DFT results

An O vacancy holding two H (charge +1; as one H on metal and a hydroxyl; the missing O was bonded to 1 In, 1 Ga and 1 Zn; nearest metals Ga at 1.7 Å, Zn at 2.0 Å, Zn at 2.9 Å, In at 3.0 Å and In at 3.6 Å) in low-density amorphous InGaZnO₄ (5.24 g/cm³) was studied in DFT-HSE06 (remark: not checked against measurements; a learned potential made the glass), where its energy measured from the midpoint of the two neighbouring charge states' energies (never thermodynamically stable if positive) equals -0.45 eV.